Lu6TeO12 in R-3, on the lattice of Sc6TeO12
functional: SOGGA11-X
calculated band gap: 7.52 eV

Mg4RhPd2Ag in R-3m, rhombohedral, (11-20) in-plane biaxial strain of -1.5%
functional: GGA-PBEsol
volume: 15.5 Å³ per atom

Li2CdTe2 in P21/m
functional: GGA-PBEsol
mean electron mass: 0.34 electron masses

Cr3Au5 in Cmmm, at 4 GPa
functional: HSE
remark: not the ground state
density of states within about 0.2 eV of the Fermi level: 0.274 states/eV per atom
spin polarisation near the Fermi level: -4.01 %
largest spin moment on one atom: 4.152 μB

Ba2YZrO6 in C2/m, monoclinic, external pressure of 15 GPa
functional: r²SCAN
volume: 14.4 Å³ per atom

Ta2Mn3Al in P4/mmm, tetragonal, under biaxial strain of -3.6% in the (110) plane, other dimensions fixed
functional: LDA
density of states within about 0.2 eV of the Fermi level: 0.997 states/eV per atom
spin polarisation near the Fermi level: -49.91 %
largest spin moment on one atom: 0.652 μB

CrV2WN4 in P-6m2, hexagonal, P-6m2 site ordering, fraction of unlike pairs = 9%
functional: SevenNet-0 (machine-learned potential)
energy relative to the P-6m2 order with 18% unlike pairs: -45.13 meV/atom

PbBeZn2Se4 in P3m1, trigonal
functional: LDA
mean electron mass: 0.86 electron masses